Computed values

When unstrained Mn3Ge (D0_19, P63/mmc) is measured, the ordered moment is 2.4 μB (for Mn, 77 K, composition Mn3.4Ge). Mn₃Ge (P6₃/mmc, no. 194) (under uniaxial strain of +0.8% in the [1-100] direction) was studied in PBEsol, where its density of states within about 0.2 eV of the Fermi energy equals 1.254 states/eV per atom, its spin polarization near E_F equals 50.58 %, its highest spin moment of any atom equals 1.457 μ_B, its energy relative to the unstrained structure equals 0.454 meV atom⁻¹ and its uniaxial stress σ (positive in tension) equals 1.744 GPa.
Within PBEsol, NiCo₂Mn (I-4m2, no. 119) is found to have a density of states within about 0.2 eV of the Fermi energy of 1.400 states/eV per atom, an average v_F of 1.903 10⁵ m/s, a spin polarization near E_F of 29.91 % and a highest spin moment of any atom of 1.811 μ_B.
Within PBEsol, NiPd₂Sn₂Co₃ (P-4m2, no. 115) is found to have a density of states within about 0.2 eV of the Fermi energy of 1.206 states/eV per atom, a spin polarization near E_F of -62.48 % and a highest spin moment of any atom of 1.135 μ_B.
MnGe₂ (I4/mmm, no. 139) was studied in r2SCAN, where its density of states within about 0.2 eV of the Fermi energy equals 0.567 states/eV per atom, its average v_F equals 6.029 10⁵ m/s, its spin polarization near E_F equals -25.15 % and its highest spin moment of any atom equals 3.406 μ_B.